Calculated properties

- amorphous ZrO₂/largely disordered Sr interface, interfacial oxygen 4.5 nm⁻²: r²SCAN (remark: a learned potential made the glass) separated-electrode WF 2.844 eV